| Compound | Symmetry | Case | Theory | Result |
|---|---|---|---|---|
| orthorhombic KNaPdSe2(110) surface | Cmc2_1 | 14.3 Å thick film | PBEsol | electron affinity (EA) 3.7 eV |
| Pd2In3 | P-3m1 | Sn substituting for Pd, 8.33% Sn | OFR2 | average DOS within approximately ±0.4 eV of the Fermi level 0.261 states/eV per atom |